DFT results

AgRhS2 (space group R-3m) was studied in r²SCAN, where its shear modulus equals 25.3 GPa, its Young's modulus equals 69.9 GPa, its Poisson ratio equals 0.38, its density equals 5.90 g/cm³, its hydrostatic bulk modulus equals 94.0 GPa and its universal anisotropy index equals 5.2.
Within r2SCAN+rVV10, BaSr3Ir (space group Pmn21) is found to have a resistivity times mean free path along worst axis of 48.0 ×10⁻¹⁶ Ω m².
VCu5Au6 (space group Immm) was studied in r²SCAN, where its volume equals 14.9 Å³ per atom.
Sr6AlMo3O14 (space group C2) was studied in r2SCAN+U, where its nearest neighbours (Al–O) equals 1.90 Å, its nearest neighbours (Mo–O) equals 1.90 Å and its nearest neighbours (Sr–O) equals 2.41 Å.
TiFe2Ni9 (space group P4/mmm) was studied in r²SCAN, where its nearest neighbours (Fe–Ni) equals 2.48 Å, its nearest neighbours (Ni–Ni) equals 2.48 Å and its nearest neighbours (Ti–Ni) equals 2.50 Å.
Within r²SCAN, K4Bi2O5 (space group P-1) is found to have an elastic constant (C11) of 40.7 GPa, an elastic constant (C12) of 18.8 GPa, an elastic constant (C13) of 20.1 GPa, an elastic constant (C22) of 66.1 GPa, an elastic constant (C23) of 23.3 GPa and an elastic constant (C33) of 61.1 GPa.
Within r²SCAN, Sr3Cu2IrO9 (space group P-3m1) is found to have an electrons per atom (filled shells, Cu 3d) of 8.9, a band centre from the Fermi level (filled shells, Cu 3d) of -3.67 eV, an electrons per atom (filled shells, Ir 5d) of 6.0, a band centre from the Fermi level (filled shells, Ir 5d) of -5.29 eV, an electrons per atom (filled shells, O 2p) of 5.1 and a band centre from the Fermi level (filled shells, O 2p) of -2.79 eV.
Within r2SCAN+rVV10, RbLaHgS3 (space group Cmcm) is found to have a volume of 28.6 Å³ per atom.
Within r2SCAN+rVV10, GdI4 (space group C2/m) is found to have an electron mass within layers of 1.1 m_e, an electron density of states mass of 3.9 m_e, an effective density of conduction states at 300 K of 1.9e+20 per cm³, a distance to the next conduction band of its spin of 0.57 eV, a hole mass of 3.6 m_e and a hole mass within layers of 5.0 m_e.
Within r²SCAN, Ni3RhCu (space group P21/m) is found to have a site moments (Rh) of 0.86 μB.
Within r²SCAN, Y3PtGa3Si2 (space group P-62m) is found to have a computed band gap of 0.00 eV.
Within r²SCAN, Fe2CoPt4Cu (space group P4mm) is found to have a quadrupole coupling size (Cu) of 0.918 MHz and a highest NQR line (Cu) of 0.459 MHz.